Computed values

r2SCAN+rVV10 gives iPrOH adsorbed on amorphous HfO2 with 6.7 OH per nm² (associative (non-dissociative) adsorption at 0.84 nm⁻²) (remark: one small patch, and a learned potential made the glass) a shortest O_ads–Hf_surf bond distance of 2.39 Å, a largest change in C-O bond length on adsorption of 0.022 Å and a largest change in O-H bond length on adsorption of 0.012 Å.